compound; symmetry; case; theory; remark; result
hexagonal Ru; P6_3/mmc; random substitution of ruthenium by tin, 3.1 per 100 lattice sites, atoms at rest, averaged over directions; PBEsol + Kubo-Greenwood; -; "residual resistivity 24.7 μΩ cm; residual resistivity per defect concentration 7.9 μΩ cm per % of sites"
PtAl2 (amorphous); -; melt-quenched, atoms at rest; LDA + Kubo-Greenwood on PBEsol geometries; "the same calculation in r2SCAN missed its lab check on glasses; a learned potential made the glass"; residual resistivity 151 μΩ cm